First-principles data

Compound & Space group & Functional & Result \\
\hline
NaPb$_2$AlF$_8$ & No. 2 & r2SCAN & density-of-states mass of conduction electrons 1.1 m0; N$_C$ (300 K) 2.8e+19 per cm³; energy separation to the next conduction band 0.59 eV; effective mass (holes) 3.5 m0; valence band DOS mass 6.6 m0; effective DOS N$_v$ (T = 300 K) 4.3e+20 per cm³ \\
Zr$_2$I$_3$Cl$_3$ & No. 189 & r2SCAN+rVV10 & density-of-states mass of conduction electrons 6.1 m0; N$_C$ (300 K) 3.8e+20 per cm³; energy separation to the next conduction band 0.09 eV; effective mass (holes) 0.31 m0; valence band DOS mass 4.2 m0; effective DOS N$_v$ (T = 300 K) 2.2e+20 per cm³ \\
RbTlAgCl$_3$ & No. 11 & r2SCAN+rVV10 & density-of-states mass of conduction electrons 1.7 m0; N$_C$ (300 K) 5.8e+19 per cm³; energy separation to the next conduction band 1.11 eV; effective mass (holes) 4.1 m0; valence band DOS mass 7.0 m0; effective DOS N$_v$ (T = 300 K) 4.7e+20 per cm³ \\
Ag$_2$CdSnSe$_2$S$_2$ & No. 42 & r2SCAN+rVV10 & density-of-states mass of conduction electrons 0.085 m0; N$_C$ (300 K) 6.2e+17 per cm³; energy separation to the next conduction band 2.18 eV; effective mass (holes) 0.53 m0; valence band DOS mass 1.1 m0; effective DOS N$_v$ (T = 300 K) 2.8e+19 per cm³ \\
Ni2CoSbO6 & P1 & r2SCAN+U & density-of-states mass of conduction electrons 9.5 m0; N$_C$ (300 K) 7.4e+20 per cm³; energy offset of the next same-spin conduction band 0.20 eV; effective mass (holes) 6.6 m0; valence band DOS mass 7.4 m0; effective DOS N$_v$ (T = 300 K) 5.1e+20 per cm³ \\
BaAg$_2$TiS$_4$ & No. 23 & r2SCAN & density-of-states mass of conduction electrons 1.5 m0; N$_C$ (300 K) 4.4e+19 per cm³; energy separation to the next conduction band 0.19 eV; effective mass (holes) 0.39 m0; valence band DOS mass 0.40 m0; effective DOS N$_v$ (T = 300 K) 6.3e+18 per cm³ \\
Rb$_2$CoCl$_4$ & No. 62 & r2SCAN+U+rVV10 & density-of-states mass of conduction electrons 5.1 m0; N$_C$ (300 K) 2.9e+20 per cm³; energy offset of the next same-spin conduction band 0.00 eV; exchange splitting between the conduction band minima of the two spin channels 0.07 eV; effective mass (holes) 9.5 m0; valence band DOS mass 4.5 m0 \\
RbCaTiBr$_6$ & No. 15 & r2SCAN+U+rVV10 & density-of-states mass of conduction electrons 7.5 m0; N$_C$ (300 K) 5.2e+20 per cm³; energy offset of the next same-spin conduction band 0.00 eV; exchange splitting between the conduction band minima of the two spin channels 0.67 eV; effective mass (holes) 11 m0; valence band DOS mass 4.8 m0 \\